Simulation summary

Compound  Case  Functional  Remark  E_seg at the most stable site, relative to a bulk NiSi interstitial site (negative = bound) [eV]
N interstitial solute at the (011) TB in MnP-type NiSi  area per solute atom of 0.66 nm²  DFT-r2SCAN  not checked against measurements  -0.25